Calculations on a neutral As interstitial in Sc2AsTe in P63/mmc (32-atom cell, from the pure elements) with LDA (remark: doubtful: it includes the strain energy of another functional's geometry) yield a formation energy of 2.85 eV.